Ta7TiC8 (space group Pmmm), +1.6% biaxial strain in the (001) plane by PET-OMat-S (machine-learned potential) => strain energy E$_{s}$ 10.13 meV/atom, mean in-plane stress (negative in compression) 8.939 GPa
PtS (space group P42/mmc), -1% biaxial strain in the (001) plane by GFN1-xTB (tight binding) (remark: doubtful: it relaxed to a cell whose proportions differ from the given one's by over 8%) => strain energy E$_{s}$ 1.001 meV/atom, mean in-plane stress (negative in compression) -0.829 GPa
Br1 Cl1 O5 Pb3 W1 (space group Cmcm, #63), -2% biaxial strain in the (010) plane by PET-OMat-S (machine-learned potential) => strain energy E$_{s}$ 4.541 meV/atom, mean in-plane stress (negative in compression) -1.786 GPa
Al2 Ti1 (space group Cmmm, #65), +2.25% uniaxial strain along [001] by PET-OMat-S (machine-learned potential) => strain energy E$_{s}$ 3.576 meV/atom, σ (uniaxial, tension positive) 3.202 GPa
GeGa2Te4 (space group R-3m), +0.8% biaxial strain in the (0001) plane by DFT (LDA) (remark: doubtful) => strain energy E$_{s}$ 1.071 meV/atom
C8 Pb1 Si7 (space group P3m1, #156), -3% uniaxial strain along [0001], other dimensions held by DFT-PBE => strain energy E$_{s}$ 15.96 meV/atom, σ (uniaxial, tension positive) -15.23 GPa
Al1 As1 In1 P1 (space group R3m, #160), +6.75% shear strain between [1-100] and [0001] by GFN1-xTB (tight binding) => strain energy E$_{s}$ 5.181 meV/atom, shearing stress 1.083 GPa
Ag1 Al1 Cu1 Pt1 (space group Pmmm, #47), +0.8% uniaxial strain along [010] by EAM (force field) (remark: doubtful: it relaxed to a cell whose proportions differ from the given one's by over 8%) => strain energy E$_{s}$ 0.277 meV/atom, σ (uniaxial, tension positive) 0.763 GPa
SrZrO3 (space group Imma), -1.6% biaxial strain in the (001) plane by DFT-PBE => strain energy E$_{s}$ 6.546 meV/atom, mean in-plane stress (negative in compression) -4.585 GPa
Bi1 Sb3 Se2 Te4 (space group Cm, #8), +1.6% biaxial strain in the (001) plane by DFT-PBEsol => strain energy E$_{s}$ 2.511 meV/atom, mean in-plane stress (negative in compression) 0.810 GPa
As2 Ga3 P1 (space group P3m1, #156), +1.5% biaxial strain in the (0001) plane by GFN1-xTB (tight binding) => strain energy E$_{s}$ 4.010 meV/atom, mean in-plane stress (negative in compression) 1.799 GPa
As1 Ba1 Fe2 P1 (space group I4mm, #107), +3.6% uniaxial strain along [110] by PET-OMat-S (machine-learned potential) => strain energy E$_{s}$ 10.01 meV/atom, σ (uniaxial, tension positive) 4.553 GPa
Al2 Ga3 In1 N3 P3 (space group P31m, #157), -1.5% biaxial strain in the (11-20) plane by DFT (LDA) => strain energy E$_{s}$ 5.172 meV/atom, mean in-plane stress (negative in compression) -3.681 GPa
O5 P1 W1 (space group Pnma, #62), +1% uniaxial strain along [010] by PET-OMAD-S (machine-learned potential) => strain energy E$_{s}$ 0.677 meV/atom, σ (uniaxial, tension positive) 1.548 GPa
BaTiO3 (space group Amm2), -1% biaxial strain in the (001) plane by rigid-ion Morse (force field) (remark: doubtful) => strain energy E$_{s}$ 2.833 meV/atom, mean in-plane stress (negative in compression) -3.615 GPa
SrAl2HfO6 (space group Imm2), +1.6% biaxial strain in the (001) plane, other dimensions held by MACE-MPA-0 (machine-learned potential) => strain energy E$_{s}$ 5.910 meV/atom, mean in-plane stress (negative in compression) 5.359 GPa
chalcopyrite CuGaSe$_{2}$, +1% biaxial strain in the (001) plane by DFT-PBE => strain energy E$_{s}$ 1.016 meV/atom, mean in-plane stress (negative in compression) 0.741 GPa
marcasite-type RuSb$_{2}$ (space group Pnnm, #58), +1.2% biaxial strain in the (001) plane by DFT-PBE => strain energy E$_{s}$ 5.672 meV/atom, mean in-plane stress (negative in compression) 3.458 GPa
In6AlAs4Sb3 (space group R3m), +2% biaxial strain in the (0001) plane by DFT-PBE => strain energy E$_{s}$ 7.130 meV/atom, mean in-plane stress (negative in compression) 1.745 GPa
InGa3O6 (space group Cm), +2.25% uniaxial strain along [010] by GFN1-xTB (tight binding) => strain energy E$_{s}$ 3.377 meV/atom, σ (uniaxial, tension positive) 3.988 GPa
ordered Cd$_{0.6}$Zn$_{0.4}$S (space group R3m, #160), -1% uniaxial strain along [11-20] by Stillinger-Weber (force field) => strain energy E$_{s}$ 0.838 meV/atom, σ (uniaxial, tension positive) -1.147 GPa
Ga3 N1 P2 (space group Cc, #9), -2.4% uniaxial strain along [010], other dimensions held by SevenNet-l3i5 (machine-learned potential) => strain energy E$_{s}$ 4.498 meV/atom, σ (uniaxial, tension positive) -3.495 GPa
Bi1 Fe2 O6 Ti1 (space group R3, #146), +1.12% shear strain between [11-20] and [0001] by MACE-MPA-0 (machine-learned potential) (remark: not the ground state) => strain energy E$_{s}$ 0.101 meV/atom, shearing stress 0.249 GPa
S2 Se1 Ti3 (space group Cm, #8), -0.8% uniaxial strain along [100] by DFT-PBEsol => strain energy E$_{s}$ 0.919 meV/atom, σ (uniaxial, tension positive) -2.469 GPa
B2 CoFe (space group Pm-3m), +2.4% uniaxial strain along [001] by SevenNet-l3i5 (machine-learned potential) => strain energy E$_{s}$ 0.113 meV/atom, σ (uniaxial, tension positive) 0.006 GPa
KCdSb (space group P4/nmm), -3% biaxial strain in the (001) plane by DFT (LDA) => strain energy E$_{s}$ 10.61 meV/atom, mean in-plane stress (negative in compression) -1.952 GPa
Ag1 Pt1 Ta3 W3 (space group Pmmm, #47), -1.5% biaxial strain in the (001) plane by EAM (force field) (remark: doubtful: it relaxed to a cell whose proportions differ from the given one's by over 8%) => strain energy E$_{s}$ 9.020 meV/atom, mean in-plane stress (negative in compression) -5.776 GPa
Ga1 In1 S1 Se1 (space group P3m1, #156), +1.2% biaxial strain in the (0001) plane by MACE-MPA-0+D3(BJ) (machine-learned potential) => strain energy E$_{s}$ 2.321 meV/atom, mean in-plane stress (negative in compression) 1.172 GPa
Ag3 K2 Na3 Se4 (space group Cm, #8), -2% biaxial strain in the (001) plane by PET-OMat-S+D3(BJ) (machine-learned potential) => strain energy E$_{s}$ 3.454 meV/atom, mean in-plane stress (negative in compression) -1.022 GPa
cubic SrTiO3 (space group Pm-3m), +2% biaxial strain in the (111) plane, other dimensions held by PET-MAD-S 1.6 (machine-learned potential) => strain energy E$_{s}$ 12.07 meV/atom, mean in-plane stress (negative in compression) 7.783 GPa
C7 Si1 (space group P$\bar{4}$3m, #215), +1.6% biaxial strain in the (001) plane by PET-OMat-S (machine-learned potential) => strain energy E$_{s}$ 8.095 meV/atom, mean in-plane stress (negative in compression) 11.55 GPa
Al2 As5 B1 In2 (space group Cm, #8), -2% biaxial strain in the (001) plane by PET-OMat-S+D3(BJ) (machine-learned potential) => strain energy E$_{s}$ 6.522 meV/atom, mean in-plane stress (negative in compression) -2.347 GPa